DFT results

* In2Ga2Al3P7 (space group R3m): hybrid DFT (HSE06) calculated lowest direct band-gap energy E_dir 1.985 eV, median photon energy of the optical transitions 5.333 eV
* CMgN2 (space group R-3m), ε_[0001] = -2%, uniaxial: GW (G₀W₀@PBE) calculated lowest direct band-gap energy E_dir 6.446 eV
* TlCuBrI (space group P3m1): TM calculated lowest direct band-gap energy E_dir 1.356 eV
* K2CdGe (space group Cmcm), at 2 GPa: r2SCAN50 calculated lowest direct band-gap energy E_dir 2.422 eV
* PbTe4Zn3 (space group P-43m): WC (remark: doubtful: the gap is so narrow that the bands may be crossed or inverted) calculated lowest direct band-gap energy E_dir 1.232 eV
* ordered In0.5Ga0.25Al0.25S (space group I-4): B1WC calculated lowest direct band-gap energy E_dir 2.637 eV
* ordered Ag2Si0.5Ge0.5S3 (space group Cm): DFT (r2SCAN) calculated lowest direct band-gap energy E_dir 1.518 eV
* InNaSe2 (space group R-3m): mBJ calculated lowest direct band-gap energy E_dir 2.335 eV